Simulation summary

Task: estimate the r2SCAN result for a neutral O vacancy (next to 2 Ta) in Pb2FeTaO6 (Amm2) (30-atom cell) (remark: not the ground state).
Answer: average displacement of first-nearest-neighbor atoms away from the defect site 0.194 Å and maximum host-atom displacement 0.707 Å

Q: What does r²SCAN+D3(BJ) give for a neutral S vacancy (site 2 of 4) in TaTi2SnS8 (C2/m) (24-atom cell)?
A: The average displacement of first-nearest-neighbor atoms away from the defect site is 0.269 Å and the maximum host-atom displacement is 0.321 Å.

Task: estimate the r2SCAN result for a neutral Ag vacancy in Pd3AgZn (C2/m) (30-atom cell).
Answer: average displacement of first-nearest-neighbor atoms away from the defect site -0.037 Å and maximum host-atom displacement 0.122 Å

Task: estimate the r2SCAN result for a neutral N-on-C antisite in Nb2CN (P-6m2) (32-atom cell).
Answer: average displacement of first-nearest-neighbor atoms away from the defect site 0.014 Å and maximum host-atom displacement 0.018 Å

Task: estimate the r2SCAN result for the v$_{\mathrm{Se}}$ (q = 0) defect (next to 2 Cd and 2 Zn) in Cd$_3$ZnSSe$_3$ (Amm2) (supercell size: 32 atoms).
Answer: average displacement of first-nearest-neighbor atoms away from the defect site -0.079 Å and maximum host-atom displacement 0.730 Å

Q: What does PBEsol give for a neutral Ca vacancy in UCaO4 (R-3m) (24-atom cell)?
A: The average displacement of first-nearest-neighbor atoms away from the defect site is 0.160 Å and the maximum host-atom displacement is 0.288 Å.

Q: What does r2SCAN give for the v$_{\mathrm{Ru}}$ (q = 0) defect in RuCuZn$_2$ (C2/m) (supercell size: 36 atoms)?
A: The average displacement of first-nearest-neighbor atoms away from the defect site is -0.015 Å and the maximum host-atom displacement is 0.120 Å.

Q: What does r2SCAN give for the v$_{\mathrm{As}}$ (q = 0) defect in LaOs$_4$As$_{12}$ (Im$\bar{3}$) (supercell size: 34 atoms)?
A: The average displacement of first-nearest-neighbor atoms away from the defect site is 0.137 Å and the maximum host-atom displacement is 0.227 Å.

Task: estimate the r2SCAN result for a neutral Sb vacancy (site 2 of 7) in In5Al3PSb7 (Pm) (32-atom cell).
Answer: average displacement of first-nearest-neighbor atoms away from the defect site -0.218 Å and maximum host-atom displacement 0.678 Å

Q: What does r2SCAN give for the v$_{\mathrm{Ni}}$ (q = 0) defect in Y$_2$IrNi (Fm$\bar{3}$m) (supercell size: 32 atoms)?
A: The average displacement of first-nearest-neighbor atoms away from the defect site is -0.013 Å and the maximum host-atom displacement is 0.013 Å.

Q: What does r2SCAN give for a neutral Rh-on-Ca antisite in Ca2Rh3AlSi4 (P-4m2) (30-atom cell)?
A: The average displacement of first-nearest-neighbor atoms away from the defect site is -0.046 Å and the maximum host-atom displacement is 0.300 Å.

Q: What does r2SCAN give for the v$_{\mathrm{Zn}}$ (q = 0) defect (site 2 of 2) in CuZn$_2$GaSe$_4$ (R3m) (supercell size: 32 atoms)?
A: The average displacement of first-nearest-neighbor atoms away from the defect site is -0.169 Å and the maximum host-atom displacement is 0.213 Å.

Q: What does PBEsol give for the Al$_{\mathrm{Ga}}$ (q = 0) defect (site 1 of 3) in InGa$_3$AlSb$_5$ (P1) (supercell size: 30 atoms)?
A: The average displacement of first-nearest-neighbor atoms away from the defect site is 0.012 Å and the maximum host-atom displacement is 0.014 Å.

Q: What does r2SCAN give for the v$_{\mathrm{B}}$ (q = 0) defect in Ti$_3$B$_2$ (P4/mbm) (supercell size: 30 atoms)?
A: The average displacement of first-nearest-neighbor atoms away from the defect site is 0.204 Å and the maximum host-atom displacement is 0.204 Å.

Q: What does r2SCAN give for the Va$_{\mathrm{Zr}}$ (q = 0) defect (next to 5 Ni, 7 V and 4 Zr) in ZrVNi (Amm2) (supercell size: 36 atoms)?
A: The average displacement of first-nearest-neighbor atoms away from the defect site is -0.009 Å and the maximum host-atom displacement is 0.456 Å.

Q: What does r²SCAN+rVV10 give for a neutral F vacancy in CoS2O6F2 (P-3) (33-atom cell)?
A: The average displacement of first-nearest-neighbor atoms away from the defect site is -0.038 Å and the maximum host-atom displacement is 0.083 Å.

Task: estimate the PBEsol result for a neutral Cs vacancy in CsGeBrI2 (P1) (30-atom cell).
Answer: average displacement of first-nearest-neighbor atoms away from the defect site 0.050 Å and maximum host-atom displacement 0.254 Å

Task: estimate the r2SCAN result for the Ge$_{\mathrm{Ga}}$ (q = 0) defect in ZnGa$_2$GeO$_6$ (P$\bar{3}$m1) (supercell size: 40 atoms).
Answer: average displacement of first-nearest-neighbor atoms away from the defect site -0.057 Å and maximum host-atom displacement 0.099 Å

Q: What does r2SCAN give for the v$_{\mathrm{C}}$ (q = 0) defect in K$_2$MgC$_2$O$_6$ (R$\bar{3}$m) (supercell size: 44 atoms)?
A: The average displacement of first-nearest-neighbor atoms away from the defect site is -0.081 Å and the maximum host-atom displacement is 0.260 Å.

Q: What does r2SCAN give for the Sn$_{\mathrm{As}}$ (q = 0) defect (site 1 of 2) in Sn$_2$AsTe (P$\bar{3}$m1) (supercell size: 36 atoms)?
A: The average displacement of first-nearest-neighbor atoms away from the defect site is 0.126 Å and the maximum host-atom displacement is 0.128 Å.

Task: estimate the r2SCAN result for a neutral O vacancy (4-fold site) in Sr2MgRhO6 (I4/m) (30-atom cell) (remark: not the ground state).
Answer: average displacement of first-nearest-neighbor atoms away from the defect site 0.145 Å and maximum host-atom displacement 0.396 Å

Task: estimate the r2SCAN result for the v$_{\mathrm{Co}}$ (q = 0) defect in Rh$_7$Co$_2$ (P$\bar{3}$1m) (supercell size: 27 atoms) (remark: not the ground state).
Answer: average displacement of first-nearest-neighbor atoms away from the defect site -0.003 Å and maximum host-atom displacement 0.044 Å

Task: estimate the r2SCAN result for the v$_{\mathrm{Au}}$ (q = 0) defect in Ti$_4$AuC$_2$Sb (P$\bar{6}$m2) (supercell size: 32 atoms).
Answer: average displacement of first-nearest-neighbor atoms away from the defect site 0.004 Å and maximum host-atom displacement 0.047 Å

Task: estimate the r2SCAN result for the v$_{\mathrm{Mg}}$ (q = 0) defect in MgZnAl$_4$O$_8$ (R3m) (supercell size: 56 atoms).
Answer: average displacement of first-nearest-neighbor atoms away from the defect site 0.037 Å and maximum host-atom displacement 0.067 Å

Task: estimate the r2SCAN result for a neutral Pt vacancy (13-fold site) in SrCaPt8B2 (P-31m) (36-atom cell).
Answer: average displacement of first-nearest-neighbor atoms away from the defect site -0.019 Å and maximum host-atom displacement 0.175 Å

Task: estimate the r2SCAN result for the v$_{\mathrm{Sc}}$ (q = 0) defect in LiScPdSn (F$\bar{4}$3m) (supercell size: 32 atoms).
Answer: average displacement of first-nearest-neighbor atoms away from the defect site -0.483 Å and maximum host-atom displacement 1.026 Å

Q: What does r2SCAN give for the v$_{\mathrm{La}}$ (q = 0) defect (next to 3 P and 3 Te) in La$_8$P$_3$NTe$_4$ (R$\bar{3}$m) (supercell size: 32 atoms)?
A: The average displacement of first-nearest-neighbor atoms away from the defect site is 0.001 Å and the maximum host-atom displacement is 0.148 Å.

Q: What does r2SCAN give for a neutral Pd vacancy (next to 8 Cu and 4 Pd) in Pd3Cu5 (Cmmm) (32-atom cell)?
A: The average displacement of first-nearest-neighbor atoms away from the defect site is -0.062 Å and the maximum host-atom displacement is 0.109 Å.

Task: estimate the r2SCAN result for the v$_{\mathrm{Ni}}$ (q = 0) defect in Ti$_2$PtNiGe$_2$ (P$\bar{4}$m2) (supercell size: 24 atoms).
Answer: average displacement of first-nearest-neighbor atoms away from the defect site -0.068 Å and maximum host-atom displacement 0.158 Å

Q: What does r2SCAN give for the v$_{\mathrm{Cu}}$ (q = 0) defect (site 1 of 2) in ordered Cu$_3$In$_{0.5}$Ga$_{0.5}$ (P$\bar{6}$m2) (supercell size: 24 atoms)?
A: The average displacement of first-nearest-neighbor atoms away from the defect site is -0.012 Å and the maximum host-atom displacement is 0.152 Å.

Q: What does HSE06 give for a neutral P vacancy (3-fold site) in CaP4 (P21/c) (30-atom cell)?
A: The average displacement of first-nearest-neighbor atoms away from the defect site is -0.202 Å and the maximum host-atom displacement is 0.799 Å.

Task: estimate the r2SCAN result for the Se$_{\mathrm{Hg}}$ (q = 0) defect (next to 4 Te) in ordered HgSe$_{0.5}$Te$_{0.5}$ (R3m) (supercell size: 32 atoms).
Answer: average displacement of first-nearest-neighbor atoms away from the defect site -0.007 Å and maximum host-atom displacement 1.437 Å